Computed values

Si-N bond scission by aqueous HF in Si(NH2)2F-NHSiH3 (a model cluster for Si3N4), 2 further explicit waters, etchant at 1 mol/L, an alternative to the lowest path found, associative path / LC-ωPBE-D3(BJ)/SMD//B3LYP-D4 (remark: this method missed its lab check; the vibrations don't confirm a saddle; ωB97M-V's Si-N barriers are far below those from measured etch rates) / Gibbs energy barrier at 25 °C (largest rise from the reactants or any minimum reached first) 54.6 kJ/mol
aqueous cleavage of the Si-O bond of Si(OH)2-O in the ring Si(OH)2O(Si(OH)2O)2 (a cluster model of strained SiO2) by HF2⁻, 3 further explicit waters, etchant at 1 mol/L, an alternative to the lowest path found, associative path / ωB97M-V/C-PCM//B3LYP-D4 (remark: this method missed its lab check; a structure keeps a stray imaginary mode) / Gibbs energy barrier at 25 °C (largest rise from the reactants or any minimum reached first) 49.9 kJ/mol